Within MS-PBEl, ordered MgHf0.5Zr0.5Sb2 (space group P2/m, monoclinic) is found to have a density of states within about 0.4 eV of the Fermi level of 0.327 states/eV per atom.
Within HISS, TaRh2 (space group I4_1/amd, tetragonal) is found to have a density of states within about 0.4 eV of the Fermi level of 0.360 states/eV per atom.
Lu incorporated on the Nb sublattice in A15 Nb3Al (space group Pm-3n, cubic) (4.17% Lu-doped) was studied in DFT-PBEsol, where its density of states within about 0.4 eV of the Fermi level equals 1.186 states/eV per atom.
Within hybrid DFT (HSE06), a neutral Ni-site vacancy in Fe5Pt2Ni (space group Pbam, orthorhombic) (supercell of 32 atoms) is found to have a density of states within about 0.4 eV of the Fermi level of 0.315 states/eV per atom, a spin polarisation near the Fermi level of -44.18 %, a net spin moment of the cell of 68.55 μB and a largest spin moment on one atom of 3.419 μB.